When NdNi₂Bi₂ [P4/nmm] is calculated with r2SCAN meta-GGA, the wavelength (dip in reflectance) is 420 nm and the reflectance (dip in reflectance) is 41 %. When Sr₃Au₄Al₄ [Immm] is calculated with r2SCAN meta-GGA, the wavelength (dip in reflectance) is 430 nm and the reflectance (dip in reflectance) is 44 %. When In₃Se₂S₂ [C2/m] is calculated with r2SCAN+rVV10, the wavelength (dip in reflectance) is 720 nm and the reflectance (dip in reflectance) is 14 %. We ran r2SCAN meta-GGA on HfNiIr [P63/mmc] and found that its wavelength (dip in reflectance) is 430 nm and its reflectance (dip in reflectance) is 44 %. When Mg₅InSn₆ [Immm] is calculated with r2SCAN meta-GGA, the wavelength (dip in reflectance) is 420 nm and the reflectance (dip in reflectance) is 76 %. We ran r2SCAN+rVV10 on BaZrZnAs₃ [P2₁/m] and found that its wavelength (dip in reflectance) is 460 nm and its reflectance (dip in reflectance) is 31 %. When Hf₅Ru₄Zn [P4/mmm] is calculated with r2SCAN meta-GGA, the wavelength (dip in reflectance) is 420 nm and the reflectance (dip in reflectance) is 45 %. When Y₅Ni₃ [P6₃/mcm] is calculated with r2SCAN meta-GGA, the wavelength (dip in reflectance) is 540 nm and the reflectance (dip in reflectance) is 52 %. We ran r2SCAN meta-GGA on ScPtSi₂ [Pnma] and found that its wavelength (dip in reflectance) is 460 nm and its reflectance (dip in reflectance) is 42 %. We ran r2SCAN meta-GGA on Ca₂Mg₆In₃ [P6̄2m] and found that its wavelength (dip in reflectance) is 440 nm and its reflectance (dip in reflectance) is 62 %. We ran r2SCAN meta-GGA on ThCr2Si2-type BaNi₂As₂ and found that its wavelength (dip in reflectance) is 400 nm and its reflectance (dip in reflectance) is 27 %. We ran r2SCAN+rVV10 on Ba₂Pd₂Bi₃ [Cmcm] and found that its wavelength (dip in reflectance) is 440 nm and its reflectance (dip in reflectance) is 40 %. We ran r2SCAN+rVV10 on Ba2Te3 [I41/amd] and found that its wavelength (dip in reflectance) is 580 nm and its reflectance (dip in reflectance) is 8 %. When YbNi2H6 [P6/mmm] is calculated with r2SCAN meta-GGA, the wavelength (dip in reflectance) is 560 nm and the reflectance (dip in reflectance) is 19 %. When KTl₃(CO₃)₄ [R32] is calculated with r2SCAN meta-GGA, the wavelength (dip in reflectance) is 460 nm and the reflectance (dip in reflectance) is 9 %. When SRO (SrRuO₃) [R3̄c] is calculated with r2SCAN meta-GGA, the wavelength (dip in reflectance) is 540 nm and the reflectance (dip in reflectance) is 16 %. When La₄ZnGa₃ [I4/mmm] is calculated with r2SCAN meta-GGA, the wavelength (dip in reflectance) is 620 nm and the reflectance (dip in reflectance) is 57 %. We ran r2SCAN meta-GGA on Ta₄Pt₂C [Fd3̄m] and found that its wavelength (dip in reflectance) is 410 nm and its reflectance (dip in reflectance) is 43 %. When CuAgZn₂ [I4̄m2] is calculated with r2SCAN meta-GGA, the wavelength (dip in reflectance) is 430 nm and the reflectance (dip in reflectance) is 60 %. When LiSc₂Mg₅ [I4/mmm] is calculated with r2SCAN meta-GGA, the wavelength (dip in reflectance) is 540 nm and the reflectance (dip in reflectance) is 54 %. We ran r2SCAN+rVV10 on ordered Sr₀.₅Ca₀.₅Bi [P4/mmm] and found that its wavelength (dip in reflectance) is 450 nm and its reflectance (dip in reflectance) is 26 %. We ran r2SCAN meta-GGA on HfCuZn [Immm] and found that its wavelength (dip in reflectance) is 420 nm and its reflectance (dip in reflectance) is 43 %. When La₅Sn₃I [P6₃/mcm] is calculated with r2SCAN meta-GGA, the wavelength (dip in reflectance) is 690 nm and the reflectance (dip in reflectance) is 43 %. When VMnFe₂ [F4̄3m] is calculated with r2SCAN meta-GGA, the wavelength (dip in reflectance) is 390 nm and the reflectance (dip in reflectance) is 50 %.